## amorphous phase of Nb2O5, reaction Nb-O + CH3OH → Nb-OCH3 + H-O of one molecule with one Nb-O bond, one bond chosen for a low-lying TS, d(Nb–O) = 3.39 Å, ∠Nb–O–Nb = 113° and 134° from this bond, 5 O on the attacked Nb, 2 Nb on the leaving O
r2SCAN+rVV10 results
remark: this method missed its lab check on reaction energies; a learned potential made the glass; other bonds change too; the search is unsure in glasses with a metal; the attacked bond doesn't fully break; counted from a lower form of the glass
reaction free energy (25 °C, 1 bar of each gas): -0.07 eV
reaction free energy (400 °C, 1 bar of each gas): 0.66 eV
reaction free energy (900 °C, 1 bar of each gas): 1.59 eV

## hydrogenated amorphous silicon carbide (SiC:H) with 42% H (modelled as Si40C44H60), reaction Si-C + HBr → Si-Br + H-C of one molecule with one Si-C bond, at one 1.88 Å bond picked as typical, with the attacked Si bonded to 3 C and 1 Si, and the leaving C to 2 H and 2 Si at angles of 101°, 113° and 116° to the bond
r2SCAN+rVV10 results
remark: this method missed its lab check on reaction energies; the glass is a bond-switching model
reaction free energy (25 °C, 1 bar of each gas): 0.88 eV
reaction free energy (400 °C, 1 bar of each gas): 1.44 eV
reaction free energy (900 °C, 1 bar of each gas): 2.16 eV

## amorphous phase of Zr2Al2O7, reaction Al-O + HCl → Al-Cl + H-O of one molecule with one Al-O bond, one site selected for a low-lying product, d(Al–O) = 1.83 Å, attacked Al with 5 O neighbors, leaving O with 2 Al and 1 Zr, ∠ at O = 111° and 127° from this bond
r2SCAN+rVV10 results
remark: this method missed its lab check on reaction energies; a learned potential made the glass; other bonds change too; the search is unsure in glasses with a metal; the molecule splits at another bond first; the attacked bond doesn't fully break
reaction free energy (25 °C, 1 bar of each gas): 0.50 eV
reaction free energy (400 °C, 1 bar of each gas): 1.12 eV
reaction free energy (900 °C, 1 bar of each gas): 1.92 eV

## amorphous phase of ZnSnO3, reaction Sn-O + HF → Sn-F + H-O of one molecule with one Sn-O bond, for one 2 Å Sn–O bond chosen for a low-energy transition state, attacked Sn bonded to 5 O, leaving O bonded to 2 Sn and 1 Zn at 126° and 132° to that bond
r2SCAN+rVV10 results
remark: this method missed its lab check on reaction energies; a learned potential made the glass; the search is unsure in glasses with a metal; the molecule falls apart with no barrier; the attacked bond doesn't fully break
reaction free energy (25 °C, 1 bar of each gas): 0.27 eV
reaction free energy (400 °C, 1 bar of each gas): 0.86 eV
reaction free energy (900 °C, 1 bar of each gas): 1.61 eV

## organosilicate glass (SiCOH) with CH2 as a quarter of its bridges (modelled as Si32C16O48H32), reaction Si-C + HBr → Si-Br + H-C of one molecule with one Si-C bond, at one 1.84 Å bond picked as typical, with the attacked Si bonded to 3 O and 1 C, and the leaving C to 2 H and 2 Si at angles of 110°, 110° and 110° to the bond
r2SCAN+rVV10 results
remark: this method missed its lab check on reaction energies; the glass is a bond-switching model
reaction free energy (25 °C, 1 bar of each gas): 0.99 eV
reaction free energy (400 °C, 1 bar of each gas): 1.55 eV
reaction free energy (900 °C, 1 bar of each gas): 2.27 eV

## phosphorus-doped oxide (PSG) with 1 P per 8 Si (Si32P4O74 cell), reaction Si-O + H2S → Si-SH + H-O of one molecule with one Si-O bond, one typical bond, r = 1.62 Å, θ(Si–O–Si) = 141°, nearest neighbors of attacked Si: 4 O, of leaving O: 2 Si
r2SCAN+rVV10 results
remark: this method missed its lab check on reaction energies; the glass is a bond-switching model; other bonds change too
reaction free energy (25 °C, 1 bar of each gas): 2.15 eV
reaction free energy (400 °C, 1 bar of each gas): 2.75 eV
reaction free energy (900 °C, 1 bar of each gas): 3.49 eV

## amorphous SnO2, reaction Sn-O + H2 → Sn-H + H-O of one molecule with one Sn-O bond, at one 2.03 Å bond picked as typical, with the attacked Sn bonded to 6 O, and the leaving O to 3 Sn at angles of 107° and 127° to the bond
r2SCAN+rVV10 results
remark: this method missed its lab check on reaction energies; a learned potential made the glass; other bonds change too; the search is unsure in glasses with a metal; reducing the cations instead may be far more favourable; the attacked bond doesn't fully break
reaction free energy (25 °C, 1 bar of each gas): 1.60 eV
reaction free energy (400 °C, 1 bar of each gas): 2.09 eV
reaction free energy (900 °C, 1 bar of each gas): 2.74 eV

## amorphous GeS2, reaction Ge-S + HBr → Ge-Br + H-S of one molecule with one Ge-S bond, at one 2.21 Å bond picked as typical, with the attacked Ge bonded to 4 S, and the leaving S to 2 Ge at an angle of 98° to the bond
r2SCAN+rVV10 results
remark: this method missed its lab check on reaction energies; a learned potential made the glass; other bonds change too
reaction free energy (25 °C, 1 bar of each gas): 0.43 eV
reaction free energy (400 °C, 1 bar of each gas): 0.97 eV
reaction free energy (900 °C, 1 bar of each gas): 1.64 eV

## amorphous phase of La2Si2O7, reaction Si-O + HBr → Si-Br + H-O of one molecule with one Si-O bond, scissile bond of 1.7 Å chosen to give a low-energy product, attacked Si center 4-fold coordinated by O, departing O 2-fold by Si with a bond angle of 140°
r2SCAN+rVV10 results
remark: this method missed its lab check on reaction energies; a learned potential made the glass; other bonds change too; the search is unsure in glasses with a metal; the molecule splits at another bond first
reaction free energy (25 °C, 1 bar of each gas): 0.01 eV
reaction free energy (400 °C, 1 bar of each gas): 0.59 eV
reaction free energy (900 °C, 1 bar of each gas): 1.32 eV

## OH-containing amorphous SiO2 (OH/Si molar ratio 1/6, cell composition Si36O75H6), reaction Si-O + H2S → Si-SH + H-O of one molecule with one Si-O bond, one typical bond, r = 1.61 Å, θ(Si–O–Si) = 150°, nearest neighbors of attacked Si: 4 O, of leaving O: 2 Si
r2SCAN+rVV10 results
remark: this method missed its lab check on reaction energies; the glass is a bond-switching model
reaction free energy (25 °C, 1 bar of each gas): 2.26 eV
reaction free energy (400 °C, 1 bar of each gas): 2.88 eV
reaction free energy (900 °C, 1 bar of each gas): 3.65 eV

## amorphous phase of Ta2O5, reaction Ta-O + H2S → Ta-SH + H-O of one molecule with one Ta-O bond, one site chosen for a low-lying TS, d(Ta–O) = 1.84 Å, ∠Ta–O–Ta = 141°, 6 O on the attacked Ta, 2 Ta on the leaving O
r2SCAN+rVV10 results
remark: this method missed its lab check on reaction energies; a learned potential made the glass; other bonds change too; the search is unsure in glasses with a metal; the attacked bond doesn't fully break
reaction free energy (25 °C, 1 bar of each gas): 1.15 eV
reaction free energy (400 °C, 1 bar of each gas): 1.81 eV
reaction free energy (900 °C, 1 bar of each gas): 2.63 eV

## amorphous phase of Sc2O3, reaction Sc-O + HF → Sc-F + H-O of one molecule with one Sc-O bond, attack at the Sc of one ScO6 unit, on a typical 2.03 Å bond whose leaving O is shared by 4 Sc at 92°, 98° and 119° to it
r2SCAN+rVV10 results
remark: this method missed its lab check on reaction energies; a learned potential made the glass; other bonds change too; the search is unsure in glasses with a metal; the molecule falls apart with no barrier; the attacked bond doesn't fully break; includes a lasting rearrangement of the glass
reaction free energy (25 °C, 1 bar of each gas): 0.31 eV
reaction free energy (400 °C, 1 bar of each gas): 0.91 eV
reaction free energy (900 °C, 1 bar of each gas): 1.70 eV

## amorphous SiOₓ with x = 1.75 (modelled as Si40O70), reaction Si-Si + HBr → Si-Br + H-Si of one molecule with one Si-Si bond, at one 2.3 Å bond picked for a low product, with the attacked Si bonded to 3 O and 1 Si, and the leaving Si to 3 O and 1 Si at angles of 110°, 110° and 111° to the bond
r2SCAN+rVV10 results
remark: this method missed its lab check on reaction energies; the glass is a bond-switching model
reaction free energy (25 °C, 1 bar of each gas): -0.16 eV
reaction free energy (400 °C, 1 bar of each gas): 0.45 eV
reaction free energy (900 °C, 1 bar of each gas): 1.24 eV

## amorphous phase of As2Se3, reaction As-As + HF → As-F + H-As of one molecule with one As-As bond, at one 2.57 Å bond picked for a low product, with the attacked As bonded to 2 Se and 1 As, and the leaving As to 2 Se and 1 As at angles of 97° and 98° to the bond
r2SCAN+rVV10 results
remark: this method missed its lab check on reaction energies; a learned potential made the glass
reaction free energy (25 °C, 1 bar of each gas): 0.33 eV
reaction free energy (400 °C, 1 bar of each gas): 0.87 eV
reaction free energy (900 °C, 1 bar of each gas): 1.55 eV

## amorphous phase of SrTiO3, reaction Ti-O + H2 → Ti-H + H-O of one molecule with one Ti-O bond, at one 1.84 Å bond picked for a low product, with the attacked Ti bonded to 5 O, and the leaving O to 1 Ti and 4 Sr at angles of 89°, 95°, 105° and 159° to the bond
r2SCAN+rVV10 results
remark: this method missed its lab check on reaction energies; a learned potential made the glass; other bonds change too; the search is unsure in glasses with a metal; reducing the cations instead may be far more favourable; the attacked bond doesn't fully break
reaction free energy (25 °C, 1 bar of each gas): 0.61 eV
reaction free energy (400 °C, 1 bar of each gas): 1.10 eV
reaction free energy (900 °C, 1 bar of each gas): 1.74 eV

## borophosphosilicate glass with three B and two P to 14 Si (modelled as Si28B6P4O75), reaction B-O + HBr → B-Br + H-O of one molecule with one B-O bond, at one 1.38 Å bond picked for a low transition state, with the attacked B bonded to 3 O, and the leaving O to 1 B and 1 Si at an angle of 127° to the bond
r2SCAN+rVV10 results
remark: this method missed its lab check on reaction energies; the glass is a bond-switching model
reaction free energy (25 °C, 1 bar of each gas): 0.61 eV
reaction free energy (400 °C, 1 bar of each gas): 1.16 eV
reaction free energy (900 °C, 1 bar of each gas): 1.86 eV

## amorphous phase of Hf2Si2O5N2, reaction Si-N + HCl → Si-Cl + H-N of one molecule with one Si-N bond, for one typical Si–N bond of length 1.7 Å, Si bound to 2 O and 2 N, departing N bound to 3 Si, Si–N–Si angles of 122° and 123° to this bond
r2SCAN+rVV10 results
remark: this method missed its lab check on reaction energies; a learned potential made the glass; other bonds change too; the search is unsure in glasses with a metal; the molecule splits at another bond first
reaction free energy (25 °C, 1 bar of each gas): 3.38 eV
reaction free energy (400 °C, 1 bar of each gas): 3.99 eV
reaction free energy (900 °C, 1 bar of each gas): 4.78 eV

## amorphous Si30B8O72 (borosilicate glass, 4 B : 15 Si), reaction Si-O + NH3 → Si-NH2 + H-O of one molecule with one Si-O bond, one typical bond, r = 1.61 Å, θ(Si–O–Si) = 144°, nearest neighbors of attacked Si: 4 O, of leaving O: 2 Si
r2SCAN+rVV10 results
remark: this method missed its lab check on reaction energies; the glass is a bond-switching model
reaction free energy (25 °C, 1 bar of each gas): 1.28 eV
reaction free energy (400 °C, 1 bar of each gas): 1.86 eV
reaction free energy (900 °C, 1 bar of each gas): 2.58 eV

## amorphous HfSiO4, reaction Si-O + HCl → Si-Cl + H-O of one molecule with one Si-O bond, at one 1.6 Å bond picked for a low product, with the attacked Si bonded to 4 O, and the leaving O to 2 Si at an angle of 130° to the bond
r2SCAN+rVV10 results
remark: this method missed its lab check on reaction energies; a learned potential made the glass; the search is unsure in glasses with a metal; the molecule splits at another bond first; the attacked bond doesn't fully break
reaction free energy (25 °C, 1 bar of each gas): -0.05 eV
reaction free energy (400 °C, 1 bar of each gas): 0.55 eV
reaction free energy (900 °C, 1 bar of each gas): 1.32 eV

## silicon-rich hydrogenated amorphous silicon nitride (SiN:H) with 13% H (modelled as Si52N56H16), reaction Si-Si + H2 → Si-H + H-Si of one molecule with one Si-Si bond, at one 2.37 Å bond picked as typical, with the attacked Si bonded to 1 H, 2 N and 1 Si, and the leaving Si to 2 N and 2 Si at angles of 105°, 115° and 124° to the bond
r2SCAN+rVV10 results
remark: this method missed its lab check on reaction energies; the glass is a bond-switching model
reaction free energy (25 °C, 1 bar of each gas): 0.26 eV
reaction free energy (400 °C, 1 bar of each gas): 0.77 eV
reaction free energy (900 °C, 1 bar of each gas): 1.46 eV